When K5LiSb2 (space group R-3m) is calculated with DFT-PBEsol, the arithmetic mean of the Voigt and Reuss shear moduli is 5.53 GPa, the modulus of elasticity (Hill average) is 14.68 GPa, the elastic constant C11 is 28.80 GPa, the elastic constant C12 is 12.42 GPa, the elastic constant C13 is 2.98 GPa and the elastic constant C33 is 32.37 GPa. We ran DFT-PBEsol on M'-LuTaO₄ (space group P2/c, #13) and found that its arithmetic mean of the Voigt and Reuss shear moduli is 70.90 GPa, its modulus of elasticity (Hill average) is 183.3 GPa, its Poisson's ratio (Voigt–Reuss–Hill average) is 0.293, its longitudinal wave speed c_L in a polycrystal is 4.959 km s⁻¹, its aggregate shear-wave velocity V_S is 2.683 km s⁻¹ and its Debye characteristic temperature from elastic data is 391.6 K.